At the DFT (LDA) level, the (010) facet of Li4AlTaO6 (space group #38) (15.5 Å film) shows an E_vac − E_CBM of 2.29 eV.
At the BLYP level, ordered NaCl0.6Br0.4 (space group #12) (remark: doubtful) shows a reciprocal of the direction-averaged inverse hole effective mass of 1.488 m₀.
According to DFT (PBEsol), the (100) facet of W2CoB2 (space group #71) (9.5 Å film) has a workfunction of 4.82 eV.
At the PET-MAD-S 1.6 (machine-learned potential) level, ordered Hg0.5Zn0.5S0.75Se0.25 (space group #156) shows a K_0 of 60 GPa.
According to DFT (PBE), the (100) facet of Au2SnTe3 (space group #44) (4.6 Å film) has a workfunction of 4.54 eV.
According to DFT (PBE), the (11-20) facet of Ge3C (space group #156) (7.1 Å film) has an ionisation energy of 4.35 eV.
At the DFT (PBEsol) level, Ba2ZrTiO6 (space group Fm-3m) shows a lattice parameter a of 8.155 Å.
At the DFT (PBE) level, the (110) surface of Zr2PtZn (space group P4mm) (7.1 Å film) (remark: doubtful: it includes the strain energy of another functional's geometry) shows a surface energy of 1.40 J/m².